MACE-MPA-0 (machine-learned potential) gives nitrogen replacing oxygen (site 3 of 4) in Ti<sub>2</sub>LiO<sub>4</sub> in Imm2 (substitution level 1/20) an energy of substitution of 2.6 eV.
SCAN gives silicon replacing arsenic (next to 4 In) in GaIn<sub>2</sub>As<sub>2</sub>Sb in P3m1 (substitution level 1/8) (remark: doubtful: it includes the strain energy of another functional's geometry) an energy of substitution of 1.2 eV.
PBE predicts that platinum replacing copper in Al<sub>3</sub>CuCo in P3m1 (substitution level 1/6) (remark: doubtful: it includes the strain energy of another functional's geometry) has an energy of substitution of -1.5 eV.
vdW-DF-cx gives Sb substituting for Mo (next to 6 S) in MoSSe in P-6m2 (1 in 8) (remark: doubtful: it includes the strain energy of another functional's geometry) an energy of substitution of 5.0 eV.
PW91 predicts that selenium replacing nitrogen (next to 3 Si) in Ge<sub>3</sub>Si<sub>3</sub>N<sub>8</sub> in R3 (substitution level 1/16) (remark: doubtful: it includes the strain energy of another functional's geometry) has an energy of substitution of 4.4 eV.
PBEsol predicts that In substituting for Zn in ZnNi2O4 in I41/a (1 in 4) has an energy of substitution of 0.2 eV.
PBE predicts that Pb substituting for Ga (site 2 of 2) in Ga3Al2N5 in I-4m2 (1 in 15) has an energy of substitution of 4.3 eV.
r2SCAN predicts that Ge substituting for Al in MnAl12 in Im-3 (1 in 24) has an energy of substitution of 0.5 eV.